DD-RSH-CAM run on orthorhombic GeSe, point defect W_Ge (remark: this charge state isn't settled) finished: distance from the W atom to its nearest neighbour, Ge (charge -2) = 2.48 Å, displacement of the W atom from the lattice site (charge -2) = 0.91 Å